SnPbSi$_6$C$_4$Ge$_4$ (#38) by HSE06 => computed band gap 0.0 eV
SrO$_2$ (#63), (100) surface plane, 7.7 Å thin film by HSE06 => computed band gap 3.9 eV
GeBiSbTe4 (Pm), sheet, 2 layers by HSE06 => computed band gap 0.0 eV; vs lab value: bulk GeBiSbTe4 (trigonal, R-3m): band gap 0.2 eV
ordered Mn$_3$Si$_{0.25}$Ge$_{0.75}$ (#221) by HSE06 => computed band gap 0.0 eV
NiGaO$_3$ (#148), (110) surface plane, 8.0 Å thin film by HSE03 => computed band gap 1.2 eV
BaTeS$_3$ (#62), (001) surface plane, 5.5 Å thin film by HISS => computed band gap 3.3 eV
AgIn2AsTe2 (I-4m2) by M06-2X => computed band gap 3.0 eV
YFePdSi2 (I-4m2), (100) surface, 7.9 Å film by HISS => computed band gap 0.0 eV
Sc$_2$RuCo (#225), (110) surface plane, 11.0 Å thin film by WC => computed band gap 0.0 eV
Ga$_3$BN$_2$P$_2$ (#156), (11-20) surface plane, 8.3 Å thin film by PBEsol => computed band gap 0.7 eV
ordered W$_{0.5}$Mo$_{0.5}$AlN$_2$ (#156), (11-20) surface plane, 6.0 Å thin film by PBEsol => computed band gap 0.4 eV
ordered Hf$_{0.75}$Zr$_{0.25}$Se$_3$ (#8) by HSE06+D3 => computed band gap 1.1 eV
Y$_4$SnSbSeS (#10) by r2SCAN => computed band gap 0.0 eV
NbAu (#67), (100) surface plane, 7.2 Å thin film by HSE06 => computed band gap 0.0 eV
Y$_2$ScAlO$_6$ (#148), (11-20) surface plane, 10.9 Å thin film by HSE03 => computed band gap 4.9 eV
SrMnZrN3, (110) film, about 9 Å thick (on the ordered crystal's own axes), with Ba for the outermost Sr by HSE06 => computed band gap 0.9 eV
Ti$_3$Ru$_2$ (#123) by HSE06 => computed band gap 0.0 eV
SrCa$_5$O$_6$ (#12), (010) surface plane, 10.3 Å thin film by GW (G0W0 from r2SCAN) => computed band gap 3.8 eV
BaSr$_2$RhO$_5$ (#71), (010) surface plane, 8.9 Å thin film by r2SCAN+D3(BJ)-ATM => computed band gap 0.0 eV
ordered CuCNSe$_{0.5}$S$_{0.5}$ (#6) by HSE06 => computed band gap 3.3 eV
Gd$_2$S$_3$ (#62), (001) surface plane, 15.1 Å thin film by r2SCAN => computed band gap 1.1 eV; vs lab value: bulk Gd2S3 (phase not stated): band gap 2.55 eV
CaPtAuAl$_2$ (#42) by HSE06 => computed band gap 0.0 eV
W4MoS6Te4 (Cm), sheet, 2 layers by LDA => computed band gap 0.8 eV
Pt$_4$Ag, (101) film, roughly 10 Å in thickness, a {531} face of the cubic parent, outermost platinum substituted with palladium by HSE06 => computed band gap 0.0 eV
Hf4CN3 (P4/mmm), (110) surface, 9.1 Å film by HSE06 => computed band gap 0.0 eV
Zr3RhCo2Ga3, (10-10) film, about 12 Å thick (on the ordered crystal's own axes), with Mn for the outermost Co by HSE06 => computed band gap 0.0 eV
Cd$_2$HgSeTe$_2$ (#8), (010) surface plane, 6.8 Å thin film by HSE06 => computed band gap 1.9 eV
ScTiAg4 (P4/mmm), (101) surface, 12.8 Å film by HSE06 => computed band gap 0.0 eV
Nb$_4$Co$_5$NiAl$_2$ (#38) by HSE06 => computed band gap 0.0 eV
MgIrP (#14), (010) surface plane, 7.7 Å thin film by HSE06 => computed band gap 0.0 eV
LaRh2P2 (P4/nmm), (100) surface, 6.2 Å film by HISS => computed band gap 0.0 eV
Ir$_3$Si, (101) film, t ≈ 11 Å, outermost Ir atoms replaced with Rh by HSE06 => computed band gap 0.0 eV